Simulation summary

missing N atom near the interface of a SiO2 film on GaN(1-100) (1.8 Å into the GaN from interface 2, at a site bonded to 4 Ga) was studied in HSE06 hybrid DFT (remark: one site in one model; this method missed its lab check), where its isotropic 69Ga hyperfine parameter at the most spin-polarized atom in charge state -2 equals 1817.6 MHz.
Within HSE06 hybrid DFT, V_N near the interface of coherently strained Al0.25Ga0.75N on GaN(0001) (6.2 Å into the GaN from interface 2, the N face, (000-1), of GaN against Al0.25Ga0.75N, at a site bonded to 4 Ga) (remark: one site in one model; this method missed its lab check) is found to have an isotropic 69Ga hyperfine parameter at the most spin-polarized atom in charge state +2 of 71.0 MHz.